[transition-state theory on HSE06-D3(BJ)//r2SCAN+rVV10 with a ωB97M-V cluster correction] α-cristobalite SiO2(101) with a single-silanol surface concentration of 4.9 × 10¹⁴ cm⁻², reaction O-SiH3* + glycol → O-SiH2(OCH2CH2OH)* + H2 (co-reactant's ligand exchange; following O-H* + SiH3(NiPr2) → O-SiH3* + HNiPr2; the grafted Si is bonded to one O of the surface), periodic cell with a 1.63 nm² cross section (remark: r2SCAN+rVV10 missed its lab check on barriers; a higher saddle may lie on the way): log10 of the number of barrier crossings per second per free site from the gas at 1 Torr and 100 °C = -9.8, log10 of the number of barrier crossings per second per free site from the gas at 1 Torr and 200 °C = -8.1, log10 of the number of barrier crossings per second per free site from the gas at 1 Torr and 300 °C = -7.0, log10 of the number of barrier crossings per second per free site from the gas at 1 Torr and 400 °C = -6.1, log10(k/s⁻¹) from the adsorbed state at 100 °C = -8.6, log10(k/s⁻¹) from the adsorbed state at 200 °C = -4.2